Computed values

formula & system & method & net Bader charge of the hafnium atom in the ground state [e] & Bader charge on Hf in the core-hole state, including the charge of the hole [e] \\
\hline
hydroxylated monoclinic HfO$_2$ ($\bar{1}$11) facet with 2.3 terminal OH and 2.3 μ-OH groups per nm² & surface Hf atom (bonded to 6 O, and to Si of the adsorbate; 1.5 Å below the adsorbate-free surface's top heavy atom) beside intact adsorbed SiH2, coverage 0.76 per nm² & r2SCAN on r2SCAN+rVV10 geometries & 2.52 & 2.51 \\